Computed values

Task: estimate the HSE06 result for interstitial In atom in the vicinity of the a-HfO2/a-InGaZn4O7 interface (6.0 Å into the amorphous HfO2 from interface 1, bonded to 6 O at charge +3, bonded to 1 Hf + 3 O at charge +1) (remark: one site in one model).
Answer: net spin moment (charge state +1) 0.00 μB, length of the In atom's shortest bond, to O (charge state +1) 2.135 Å and intrinsic atomic orbital (IAO) charge of the In atom (charge state +1) 0.42 e

Q: What does r2SCAN give for Ca on Al's site in Mo3Al (space group Pm-3n) (rich limits set by the pure elements or spontaneous vacancies, ignoring other compounds) (remark: not checked against measurements)?
A: The solution energy (Mo-rich, Ca from bulk Ca) is 3.89 eV and the solution energy (Al-rich, Ca from bulk Ca) is 4.91 eV.

Task: estimate the r2SCAN-D4/SMD//B3LYP-D4 result for the aqueous cleavage of the Si-O bond of Si(CH2Cl)(CH3)2-OSiH3 (a cluster model of a silylated oxide or low-k film) by HF (3 further explicit waters, etchant at 1 mol/L, associative path) (remark: this method missed its lab check; in ωB97M-V/SMD it lies below a neighboring minimum, so is no barrier from that side).
Answer: Gibbs energy of the first transition state relative to the separated reactants (Si-F forms and 2 H transfers, 25 °C) 92.2 kJ/mol and Gibbs energy of the second transition state relative to the separated reactants (Si-O breaks and 2 H transfers, 25 °C) 88.2 kJ/mol

Task: estimate the DD-r2SCAN result for an interstitial H atom paired with Al replacing Si in 4H-silicon carbide (at a cubic (k) Si lattice site, total spin moment 1 μB in the -1 charge state and 0 μB in the -2 charge state) (remark: one charge is never the lowest (negative U); the pair isn't bound at some charges).
Answer: transition level above valence band (-1/-2) 1.75 eV and transition level below conduction band (-1/-2) 1.75 eV

Task: estimate the RPBE//r2SCAN+rVV10 result for the reaction N (adatom) + Ge (top layer) → N (top layer) + Ge (adatom) (an adatom's exchange into the top layer) on clean Si(001)-2×1, with its top layer of Ge (2.36 nm² cell) (remark: not checked against measurements).
Answer: activation barrier (largest rise from a minimum to a saddle) 0.38 eV and reverse barrier (largest rise from a minimum to a saddle) 1.20 eV

Q: What does r2SCAN+rVV10 give for a RuAl(110)/FE-Hf0.5Zr0.5O2(001) (Pca2_1)/RuAl(110) junction at zero bias (short circuit) (8 cation planes thick, ordered, RuAl in the CsCl structure strained to the film, abrupt single-domain, cubic fluorite reference for P, 1/2 N excess per outermost cation at the top interface, P oriented toward the top interface) (remark: not checked against measurements)?
A: The out-of-plane electric field in the film (negative if it opposes the polarization) is -1.3 MV/cm.

Q: What does r2SCAN ΔSCF give for an In atom (with a share of the trapped electrons; neighbours O at 2.09, 2.16, 2.25 and 2.28 Å; nearest metal In at 2.84 Å; 1.96 Å from the defect) at an O vacancy (charge 0; the missing O was bonded to 4 In; nearest metals In at 1.4 Å, In at 2.0 Å, In at 2.4 Å, In at 2.8 Å and Zn at 3.7 Å) in indium zinc oxide (amorphous, 2 In per 1 Zn) (remark: not checked against measurements; a learned potential made the glass)?
A: The core-level In 3d binding-energy shift (relative to its element's mean in the defect-free film) is -0.09 eV.

Task: estimate the r2SCAN result for Cl_i in a-In-Ga-O (In:Ga = 1:2) (site-averaged) (remark: a learned potential made the glass; not checked against measurements; a lower hop is often missed; one hop doesn't show how mobile it is).
Answer: lowest single-hop barrier (charge -1, Cl moves to another place) 1.44 eV

Task: estimate the HSE06 (partly with r2SCAN force constants) + T-matrix and Boltzmann transport result for Na replacing Ga in beta-gallium(III) oxide (space group C2/m, No. 12) (Ga(oct) site, charge state 0, [defect] = 1 × 10²⁰ cm⁻³, directional average) (remark: the same calculation in r2SCAN missed its lab check; probably a little high, from the phonon mesh; rough, as an atom is too loosely held to be harmonic).
Answer: reduction of the lattice thermal conductivity at 300 K 39 % and added thermal resistivity at 300 K 39 m K/kW

Task: estimate the PBEsol ΔSCF on r2SCAN+rVV10 geometries result for a Si atom (bonded to 4 C) of intact adsorbed SiMe4 on clean β-Si3N4(0001) slab (surface concentration Γ = 0.67 nm⁻²) (remark: not checked against measurements; the surface is metastable, as it has a lower form; at best metastable, as a reacted form is lower).
Answer: core-level Si 2p3/2 binding-energy shift (relative to Si bonded to 4 C in gaseous SiMe4) 0.89 eV

Q: What does r2SCAN molecular dynamics give for one impact of a neutral 5 eV F atom on (100)-oriented Si slab with a 2×1 reconstruction and every dimer atom singly terminated by F (polar angle 0°, aim 0.1 Å from highest Si, trajectory clearing F at 1.5 Å above the top by 0.59 Å and Si at the top by 0.10 Å, T_slab = 0 K, depth origin at the host's highest atom, positive downward) (remark: the total energy wasn't well conserved; one trajectory, not a mean)?
A: The gain in potential energy (at 459.1 fs) is -0.23 eV.

Q: What does r2SCAN give for an extra Ni atom in amorphous SiBCN with 8% H (charge +1, mean over cells' lowest sites) (remark: the glass is a bond-switching model; the guest binds to a flaw of the glass in some cells; charge or spin leaves the guest in some cells)?
A: The Bader charge of Ni is 0.27 e and the net spin moment is 1 μB.

Q: What does PBEsol on HSE06 geometries give for interstitial N in InGaZnO4 (space group P2/m) (Ga and Zn ordered in rows, charge 0, spin 1/2, about Cs symmetry, nucleus: In with 5 O at 2.16 to 2.19 Å and 1 N at 2.18 Å, 2.18 Å from the atom with the most spin)?
A: The quadrupole coupling eQVzz/h of ¹¹⁵In is 122 MHz and the net spin on the atom (in its Voronoi cell) is -0.002 electrons.

Task: estimate the HSE06 on r2SCAN geometries result for an O atom (bonded to 3 Ga; 3.02 Å from the defect) at an O vacancy (charge 0; the missing O was bonded to 3 Ga; nearest metals Ga at 1.5 Å, Ga at 1.8 Å, Ga at 2.4 Å, Ga at 2.9 Å and In at 3.6 Å) in indium gallium oxide (amorphous, 1 In per 5 Ga) (remark: such values missed their lab check; a learned potential made the glass).
Answer: quadrupole coupling C_Q of ¹⁷O 5.05 MHz

Task: estimate the LAK on r2SCAN geometries result for a Zn atom (bonded to 4 O; 3.61 Å from the defect) at an O vacancy holding two H (charge +2; as one H on metal and a hydroxyl; the missing O was bonded to 2 In and 2 Zn; nearest metals Zn at 1.9 Å, Zn at 1.9 Å, In at 2.6 Å, In at 2.9 Å and Zn at 3.3 Å) in indium zinc oxide (amorphous, 1 In per 5 Zn) (remark: such values missed their lab check; a learned potential made the glass).
Answer: quadrupole coupling C_Q of ⁶⁷Zn -10.6 MHz

Task: estimate the r2SCAN result for H_i in a-In-Sc-O (In:Sc = 5:1) (net charge +1, hydroxide with In–O = 2.14 and 2.35 Å, Sc–O = 2.17 Å, shortest noncovalent H···O distance 1.63 Å) (remark: a learned potential made the glass; this method's wavenumbers just missed their lab check).
Answer: harmonic O-H stretch wavenumber 2875 cm-1, O-H bond length 1.007 Å and Bader charge of H 0.63 e